{"compound": "tetragonal Ti2Pd2Ag", "space_group": "P4/mbm, tetragonal", "system": "(100) surface, 14.8 Å thin film", "method": "HISS", "work function φ [eV]": 4.01}
{"compound": "cubic Ti3Sn", "space_group": "Pm-3m, cubic", "system": "Pt-on-Sn substitution, x_Pt = 11.1%", "method": "r2SCAN", "mean density of states in a window of roughly ±0.4 eV centred on EF [states/eV per atom]": 1.279}
{"compound": "tetragonal TiTaIr2", "space_group": "P4/mmm, tetragonal", "system": "Nb-on-Ta substitution, site fraction 1/8", "method": "PBEsol", "mean density of states in a window of roughly ±0.4 eV centred on EF [states/eV per atom]": 0.635}
{"compound": "orthorhombic Sr2CdSb2", "space_group": "Cmc2_1, orthorhombic", "method": "r²SCAN+SOC", "remark": "doubtful: it includes the strain energy of another functional's geometry", "formation energy from the elements [eV atom⁻¹]": -1.04}
{"compound": "BaIrPtS5O", "space_group": "P1", "method": "SevenNet-0 (machine-learned potential)", "Debye temperature derived from elastic moduli [K]": 186.9}
{"compound": "AcTlI", "system": "neutral I vacancy in a sheet, cell size N_atoms = 24", "method": "r²SCAN+rVV10", "net spin magnetization integrated over the cell [μ_B]": 1, "highest spin magnetic moment among all atomic sites [μ_B]": 0.061}
{"compound": "orthorhombic CGe3", "space_group": "Pmmn, orthorhombic", "method": "BEEF-vdW", "volume [Å^3/atom]": 17.8}
{"compound": "Ta2Nb2C5", "space_group": "Cm", "method": "r2SCAN", "mean density of states in a window of roughly ±0.4 eV centred on EF [states/eV per atom]": 0.351, "E_mix (ref. Ta4C5 and Nb4C5, both I4/m) [meV per atom]": 0.462}
{"compound": "V2CGe", "space_group": "P63/mmc", "system": "(11-20) surface, 4.5 Å film", "method": "r²SCAN+D3(BJ)-ATM", "work function φ [eV]": 4.31}
{"compound": "trigonal HfTaN2", "space_group": "P-3m1, trigonal", "system": "(10-10) surface, 7.7 Å thin film", "method": "r2SCAN", "work function φ [eV]": 4.17}
{"compound": "Nb5Mn4Ru", "space_group": "P4/mmm", "system": "(110) surface, 8.6 Å film", "method": "PBEsol", "E_surf [J/m^2]": 2.73}
{"compound": "triclinic Se2F", "space_group": "P1, triclinic", "system": "Cl-on-Se substitution (site 4 of 4), x_Cl = 12.5%", "method": "TASK", "remark": "doubtful", "net spin magnetization integrated over the cell [μ_B]": 0.500, "highest spin magnetic moment among all atomic sites [μ_B]": 0.161}
{"compound": "cubic Zn7Al", "space_group": "Fm-3m, cubic", "system": "Si-on-Al substitution, site fraction 1/4", "method": "PBEsol", "remark": "doubtful", "substitution energy [eV]": 0.54}
{"compound": "monoclinic Hf6Ta2Si2GeC", "space_group": "C2, monoclinic", "method": "MS2", "remark": "doubtful: it includes the strain energy of another functional's geometry", "E_mix (ref. Hf3TaSiGe and Hf3TaSiC, both Aem2) [meV per atom]": 55.44}
{"compound": "hexagonal Zr5Pb3As", "space_group": "P6_3/mcm, hexagonal", "system": "neutral Pb-on-Zr antisite defect (7-fold site), cell size N_atoms = 36", "method": "HSE06", "mean density of states in a window of roughly ±0.4 eV centred on EF [states/eV per atom]": 0.420}
{"compound": "hexagonal HfZrSbAs", "space_group": "P-6m2, hexagonal", "system": "(11-20) surface, 9.7 Å thin film", "method": "HSE06", "work function φ [eV]": 3.98}
{"compound": "Sr2Sb", "space_group": "I4/mmm", "system": "(100) surface, 4.9 Å film", "method": "LDA", "conduction band minimum below the vacuum level [eV]": 2.32}
{"compound": "cubic RuCoAl", "space_group": "F-43m, cubic", "system": "neutral Ru-on-Al antisite defect, cell size N_atoms = 24", "method": "r2SCAN", "mean density of states in a window of roughly ±0.4 eV centred on EF [states/eV per atom]": 0.621, "spin polarization near the Fermi level [%]": -26.09, "net spin magnetization integrated over the cell [μ_B]": 21.6, "highest spin magnetic moment among all atomic sites [μ_B]": 2.130}
{"compound": "tetragonal Mg2Cd2S3Se", "space_group": "P4/mmm, tetragonal", "method": "PET-OMat-S (machine-learned potential)", "volume [Å^3/atom]": 20.2}
{"compound": "Ni8SnAs2", "space_group": "P-1", "system": "(100) surface, 8.2 Å film", "method": "vdW-DF3-opt1", "work function φ [eV]": 4.89}
{"compound": "rhombohedral MgYPt4Al2", "space_group": "R-3m, rhombohedral", "system": "(11-20) surface, 8.6 Å thin film", "method": "r2SCAN", "mean nearest-neighbour (NN) spacing [angstrom]": 2.589, "film thickness measured between the outermost atomic centers [angstrom]": 7.200, "shortest interatomic distance d_min [angstrom]": 2.493}
{"compound": "orthorhombic HfZrSn", "space_group": "Pnma, orthorhombic", "system": "(100) surface, 11.7 Å thin film", "method": "HSE06", "remark": "doubtful: it includes the strain energy of another functional's geometry", "E_surf [J/m^2]": 1.78}
{"compound": "TaWSi", "system": "(010) film, about 9 Å thick ({100} on the underlying tetragonal axes), with Mo for the outermost Ta", "method": "LDA", "mean density of states in a window of roughly ±0.2 eV centred on EF [states/eV per atom]": 0.818}
{"compound": "trigonal Ti3Cr3CN5", "space_group": "P3m1, trigonal", "system": "neutral Cr vacancy (site 3 of 3), cell size N_atoms = 48", "method": "PBEsol+DMFT", "remark": "not the ground state", "maximum dynamically screened moment of a d shell in the paramagnetic state [μ_B]": 2.815, "maximum short-time (τ = 0) d-shell moment [μ_B]": 3.052}